formula & system & theory & remark & distance from Ag to its nearest neighbor [Å] \\
\hline
Ag interstitial in a-Ga₂O₃ & for q = +1, averaged over cells with only the lowest-energy site of each counted & DFT (r2SCAN) & this method missed its lab check; a learned potential made the glass & 2.23 \\